Computed values

DFT-PBE predicts that the PtPdSi2(100) surface [Pmn21] (5.3 Å film) has a ⟨dNN⟩ of 2.402 angstrom, a distance between the top and bottom atomic planes of the slab of 3.368 angstrom and a minimum interatomic distance of 2.384 angstrom.
PBEsol+D3(BJ) gives a Li_Zn center in beta-brass (CuZn) (6.25% Li) a DOS near EF (about ±0.4 eV) of 0.255 states/eV per atom.
WC gives the (001) surface of Ba2SnO4 [I4/mmm] (6.7 Å film) a γ_surf of 0.64 J/m2.
SevenNet-l3i5 (machine-learned potential) predicts that Mg3Al2O6 [R3m] has an elastic stiffness c44 of 54.30 GPa and a Poisson's ratio (Voigt–Reuss–Hill average) of 0.345.
DFT-PBE gives the L11 PtAg(10-10) surface [R-3m] (6.5 Å film) a ⟨dNN⟩ of 2.743 angstrom, a distance between the top and bottom atomic planes of the slab of 5.172 angstrom and a minimum interatomic distance of 2.670 angstrom.
Experimentally, undoped SiO2 (hexagonal, P3121) has a band gap of 8.9 eV (direct). r²SCAN0 gives a Ga_Si center (site 3 of 3) in silica [C2] (1 in 8) a theoretical widest gap in the density of states around EF of 6.469 eV, a theoretical electronic gap between occupied and empty levels of 1.043 eV, a net μ_spin per cell of 1 μB and a max. atomic spin moment ms of 0.243 μB.
DFT-PBE gives FeNi4 [I4/m] a DOS near EF (about ±0.4 eV) of 1.163 states/eV per atom, a spin polarisation of the electronic states near the Fermi level of -61.66 % and a max. atomic spin moment ms of 2.797 μB.
DFT-PBEsol predicts that the (001) surface of Co [Fm-3m] (8.7 Å film) has a ⟨dNN⟩ of 2.426 angstrom, a distance between the top and bottom atomic planes of the slab of 6.867 angstrom and a minimum interatomic distance of 2.418 angstrom.
DFT-r2SCAN gives a neutral Ti vacancy (site 1 of 3) in HfZr2Ti3N6 [P1] (36-atom cell) a DOS near EF (about ±0.4 eV) of 0.330 states/eV per atom.
PET-OMat-S (machine-learned potential) gives Na4Sb4Se7S [R3m] an average volume per atom of 26.1 Å^3/atom.
DFT-PBEsol predicts that a (001) thin film of ordered PtGe0.5Si0.5 (about 11 Å thick (on the ordered crystal's own axes), with Sn for the outermost Si) has a theoretical band-gap energy of 0.00 eV.
PBE+D3(BJ) predicts that a sheet of WTe2 [Pmn21] (3 layers) has a cleavage energy Ecl of 0.59 J/m2.